| Formula | Symmetry | Theory | Density of states N(E) averaged over approximately EF ± 0.4 eV [states/eV per atom] |
|---|---|---|---|
| Pt2Te3 | C2/m | TM | 0.341 |
| Sc4FeRh3 | I4/mmm | DFT (r2SCAN) | 0.401 |